Computed values

- NiMgSi(100) slab (No. 129), slab thickness = 5.8 Å: LDA (remark: doubtful) average DOS within approximately ±0.2 eV of the Fermi level 0.534 states/eV per atom
- Ga3InTe3Se (No. 156): r2SCAN+D3(BJ) a-axis lattice constant 4.057 Å, unit cell dimension c 17.05 Å
- Pt5TiP (No. 123): SG4 average DOS within approximately ±0.4 eV of the Fermi level 0.616 states/eV per atom
- GeO, Al atom occupying a Ge lattice site in a sheet, doped with 25% aluminum: SCAN+rVV10 (remark: doubtful) E_vac − E_CBM 3.12 eV
- CaNiN (P42/mmc), C substituting for N, 1 in 8: PBEsol+DMFT maximum PM-phase persistent d-shell moment 0.180 μB, largest instantaneous d-electron local moment 1.031 μB
- Ga3InCu(100) slab (No. 11), slab thickness = 11.9 Å: r2SCAN WF 4.35 eV
- Bi2Ca3NaH (No. 71): HSE06 theoretical lowest direct bandgap 1.866 eV
- Fe2K6O5 (No. 8), Cl atom occupying an O lattice site (site 2 of 3), 1 out of 10: PBEsol net spin magnetic moment per cell 1 μB, max. atomic spin moment ms 2.993 μB
- BiSn2AgNi3(010) slab (No. 8), slab thickness = 8.3 Å: r2SCAN mean nearest-neighbor separation 2.548 Å, height difference between the highest and lowest nuclei in the film 6.531 Å, minimum atomic pair distance r_min 2.396 Å
- HgInAuAg5Mg4 (No. 10): GAM average DOS within approximately ±0.4 eV of the Fermi level 0.263 states/eV per atom, mixing energy relative to Mg4Ag6InHg and Mg4Au6InHg in the P2/m structure -0.657 meV/atom
- AsSeCl (No. 11), two-dimensional (2D) nanosheet, thickness 1 layer: PBEsol+D3(BJ) E_vac − E_VBM 5.79 eV
- NiMo4Ta5(110) slab (No. 123), slab thickness = 9.0 Å: PBEsol WF 4.71 eV
- GaBi3O6(001) slab (No. 14), slab thickness = 4.1 Å: SevenNet-l3i5 (machine-learned potential) (remark: doubtful: the cell's symmetry or starting geometry may have kept it from a lower structure) surface energy σ 0.68 J/m^2
- In6P3As2Sb (No. 6), neutral vacancy on the P sublattice (site 3 of 3), calculated in a cell of 24 atoms: PBEsol (remark: doubtful) net spin magnetic moment per cell 0.324 μB, max. atomic spin moment ms 0.033 μB
- Si2GeSn (No. 156), Bi atom occupying a Sn lattice site (next to 3 Ge and 1 Si), 1 out of 12: r2SCAN+SOC (remark: doubtful) substitutional energy 1.12 eV
- InAlS2 (I4/mcm), (100) surface, 7.8 Å film: PBEsol surface energy σ 0.14 J/m^2